Simulation summary

Compound	Space group	Case	Functional	Remark	Result
Au1 In4	No. 12	(100) face, film thickness 6.0 Å	PBEsol	-	computed band gap 0.00 eV
Pb3 Y1	No. 221	(111) face, film thickness 14.1 Å	PBE	-	workfunction 3.68 eV
ZnSb2	Pa-3	(001) surface, 9.8 Å film	LDA	-	workfunction 4.27 eV
germanium monophosphide	-	2D sheet	PBEsol	-	E_vac − E_VBM 5.64 eV
Ge2 Ni2 Sr1	No. 139	(100) face, film thickness 4.1 Å	PBE	-	density of states N(E) averaged over approximately EF ± 0.2 eV 0.645 states/eV per atom
zirconium triselenide	No. 11	2D sheet, 1 ML	r2SCAN+rVV10	-	EA 4.78 eV
Ba1 Cd4 P4 Sr1	No. 12	-	PBEsol	-	average distance d_avg from Ba to the 6 nearest atoms 3.160 Å; average distance d_avg from Sr to the 6 nearest atoms 3.131 Å
Al1 As1 Ga1 Sb1	No. 8	point defect Cd(Ga) (next to 2 As and 2 Sb), 1 out of 8	PET-OMAD-S (machine-learned potential)	-	substitutional energy 0.61 eV
Au1 Ge2 Sb1 Te5	No. 156	(11-20) face, film thickness 6.3 Å	LDA	-	workfunction 4.62 eV
Cu3Au-type PdAu3	-	neutral point defect V(Pd), supercell size: 32 atoms, chemical potential limit: Pd-rich	SevenNet-l3i5 (machine-learned potential)	-	E_f 0.99 eV
HfWO4	Pmn21	(100) surface, 7.6 Å film	r2SCAN	-	density of states N(E) averaged over approximately EF ± 0.2 eV 0.252 states/eV per atom
Mo2 Se3 Te1	No. 164	neutral point defect V(Mo) (next to 6 Se), 36-site supercell, all Δμ = 0 relative to the elemental phases	PBE	doubtful: it includes the strain energy of another functional's geometry	E_f 5.15 eV